DFT results

Compound  Symmetry  Functional  Lowest zone-center optical phonon frequency (negative if imaginary) [1/cm]
Ba3AlO  Pm-3m  GGA-PBEsol  28.92
La$_2$PSe  R$\bar{3}$m, no. 166  PET-OMAD-S (machine-learned potential)  99.44